DFT results

OH-terminated α-cristobalite SiO2(101) with 4.9 single Si-OH groups per nm², band of the Si-O stretch of O bonded to Hf and Si (mixed with the Hf-O stretch of O bonded to Hf and Si; one mode per cell) at the reacting site before the step O-HfCl3* + NH3 → O-HfCl2(NH2)* + HCl (earlier: HfCl4 binds at O-H and loses Cl as HCl), supercell cross-section 1.6 nm²; PBEsol; average length of the stretching bonds 1.629 Å